Computed values

At the DFT (PBEsol) level, monoclinic GaIn2BP4 in Cm, #8 (4 GPa) (remark: doubtful: the gap is so narrow that the bands may be crossed or inverted) shows a calculated band-gap energy of 0.02 eV. According to HSEsol, monoclinic Bi3Sb in Pm, #6 (uniaxially strained by +0.75% along [001]) has a calculated band-gap energy of 0.00 eV.